Q: What does PBEsol + Boltzmann transport with a constant relaxation time give for Zr5Te4 (I4/m) (DFT-r2SCAN optimised crystal structure) (remark: the same calculation in r2SCAN missed its lab check on Hall coefficients for a constant mean free path; a component's sign depends on the scattering that is assumed)?
A: The ordinary weak-field Hall coefficient at 295 K (negative if electron-like) (field along a) is 2.63 ×10⁻¹⁰ m³/C, the ordinary weak-field Hall coefficient at 295 K (negative if electron-like) (field along c) is 8.93 ×10⁻¹⁰ m³/C and the ordinary weak-field Hall coefficient at 295 K (negative if electron-like) (averaged over directions) is 4.73 ×10⁻¹⁰ m³/C.